Calculated properties

HSE06 on r2SCAN+rVV10 geometries gives planar-constrained hexagonal h-GaN with 8.33% of the cations replaced by Zn and 8.33% by Hf (lattice-matched in plane to wurtzite (0001), biaxially strained by +2%, one SQS supercell (Ga40Zn4Hf4N48)) (remark: not checked against measurements) an E_VBM − E_VBM(wurtzite film), aligned at the anions of 0.36 eV and a CBM relative to the wurtzite film's CBM (anion-aligned) of 0.24 eV.
HSE06 on r2SCAN+rVV10 geometries gives layered hexagonal (held flat) AlN with Zr on 6.25% of the cation sites and compensating vacancies on 2.08% of the cation sites (clamped to the wurtzite phase's (0001) plane at +3% biaxial strain, one quasi-random Al44Zr3N48 cell) (remark: not checked against measurements) an E_VBM − E_VBM(wurtzite film), aligned at the anions of 0.17 eV and a CBM relative to the wurtzite film's CBM (anion-aligned) of 0.14 eV.